crystal & symmetry & case & theory & largest persistent d-electron local moment in the paramagnet [μ_B] & instantaneous d-shell moment (maximum over sites) [μ_B] \\
\hline
MnRhP & P$\bar{6}$2m & chlorine dopant on a phosphorus site (next to 3 Mn and 6 Rh), 1 in 9 & PBEsol+DMFT & 3.704 & 3.825 \\